r2SCAN+rVV10 predicts that aluminum-site titanium (TiAl) in tetragonal magnesium silver aluminum telluride (Mg2AgAlTe4) in I-42m, no. 121 (1 in 5) has a substitution energy E_sub of 0.27 eV.

hybrid DFT (HSE06) gives selenium-site chlorine (ClSe) in trigonal Sn3SeTe2 in P-3m1, no. 164 (1 in 4) (remark: doubtful: it includes the strain energy of another functional's geometry) a substitution energy E_sub of 0.32 eV.

hybrid DFT (HSE06) gives indium-site silver (AgIn) in rock-salt indium(III) phosphide in Fm-3m, no. 225 (1 in 16) a substitution energy E_sub of 1.10 eV.

DFT (LDA) predicts that tin-site gallium (GaSn) (site 2 of 2) in tetragonal intermetallic MgSn3 in I4/mmm, no. 139 (1 in 24) (remark: doubtful: it includes the strain energy of another functional's geometry) has a substitution energy E_sub of -0.10 eV.

r2SCAN+rVV10 gives Zn substituting for Co (3-fold site) in Mn2Co21B6 in Fm-3m (1 in 21) (remark: doubtful: it includes the strain energy of another functional's geometry) a substitution energy E_sub of 0.39 eV.

hybrid DFT (HSE06) predicts that Ir substituting for Rh in SrRhPF in P4/nmm (1 in 8) (remark: doubtful) has a substitution energy E_sub of 0.32 eV.

DFT-PBEsol predicts that copper-site nickel (NiCu) in chalcopyrite copper aluminium diselenide (1 in 16) has a substitution energy E_sub of 0.79 eV.

DFT (LDA) predicts that chlorine-site bromine (BrCl) (site 1 of 3) in monoclinic tungsten tetrachloride in C2/m, no. 12 (1 in 24) (remark: doubtful: it includes the strain energy of another functional's geometry) has a substitution energy E_sub of 0.36 eV.